Simulation summary

When a top Sn atom (originally bonded to 5 O and 1 F) carrying 2 C2H5 (the surface has 2 F fewer) on fluorinated rutile SnO2(110), with 9.3 F per nm² (1.29 nm² cell) is calculated with r²SCAN+rVV10 (remark: a state may be metastable; sensitive to the slab's thickness), the atoms-in-molecules (AIM) Bader charge of Sn is 1.87 e, the Q_Bader(ligands, total) is -0.29 e, the outward shift of the Sn atom is 2.33 Å, the shortest Sn-surface bond distance, d_min is 2.07 Å and the number of unbroken bonds between the Sn atom and the surface is 2.
When the Sn_Zn defect in zinc-blende ZnS (F-43m) is calculated with r²SCAN, the Bader charge of the Sn atom in charge state +2 is 1.66 e, the Bader charge of the Sn atom in charge state +1 is 1.29 e and the Bader charge of the Sn atom in charge state 0 is 1.05 e.
We ran r²SCAN+rVV10 on a neutral Sn atom on C's site in clean 2×1-reconstructed diamond(001) (surface supercell of 1.01 nm²) (remark: includes a rearrangement of the surface; its electronic state is in doubt) and found that its Sn Bader charge, second atomic layer is 1.01 e, its Bader charge of the Sn atom (in the third atomic layer (under a dimer row)) is 1.97 e and its QTAIM charge of the Sn atom in the sixth atomic layer is 1.77 e.